NiCu2Au2 in C2/m by r2SCAN => incompressibility 169 GPa